Calculated properties

HSE06 ΔSCF on r2SCAN+rVV10 geometries gives a surface Al atom (bonded to 5 O, and to O of the adsorbate; 2.0 Å below the adsorbate-free surface's top heavy atom) beside intact adsorbed butanal on amorphous Al2O3 surface with OH at an areal density of 7.2 nm⁻² (surface concentration Γ = 0.90 nm⁻²) (remark: one small patch, and a learned potential made the glass; the surface is metastable, as it has a lower form) an E_B(Al 2p3/2) − E_B(substrate Al 2p3/2) of 0.65 eV.
HSE06 ΔSCF on r2SCAN+rVV10 geometries gives an Al atom (in CH5AlN; bonded to N and C, and to 2 N of the surface) of the adsorbed product of the step N-AlMe2* + NH3 → N-AlMe(NH2)* + CH4 (earlier: AlMe3 monomer binds at N-H and loses Me as CH4) on (10-10)-oriented AlN whose outermost Al atoms each carry one NH2 and whose outermost N atoms each carry one H (surface concentration Γ = 1.08 nm⁻²) (remark: not checked against measurements; the product may have lower forms) an aluminum 2p3/2 core-electron binding energy shift (ΔCEBE) from Al bonded to 3 C in an isolated Al(CH₃)₃ molecule of -2.03 eV.
r2SCAN ΔSCF on r2SCAN+rVV10 geometries gives a surface Al atom (bonded to 6 Ru and 3 Al, and to 2 C of the adsorbate; 0.3 Å below the adsorbate-free surface's top heavy atom) beside intact adsorbed NiCp2 on clean RuAl(110) (surface concentration Γ = 1.00 nm⁻²) (remark: its lab check passed, but had no case like this; partly dissociated, with a bond stretched by over 18%) an E_B(Al 2p3/2) − E_B(substrate Al 2p3/2) of 0.31 eV, a ΔBE_initial(Al 2p3/2) vs. substrate peak of 0.29 eV and a relaxation contribution to the Al 2p3/2 chemical shift with respect to the substrate peak of 0.02 eV.